BaAgBiSe3 (P21/m, #11) | r2SCAN | mean electron effective mass 0.31 electron masses
LaScNi2Sn2 (P-3m1, #164), at 1 GPa | rev-vdW-DF2 | volume 21 Å³ per atom
CsKPdI3Cl (Pm) | HISS | volume 43 Å³ per atom
Cs2KAlF6 (Fm-3m), on the lattice of Cs2KSbF6 | HSE06 | calculated smallest direct gap 7.555 eV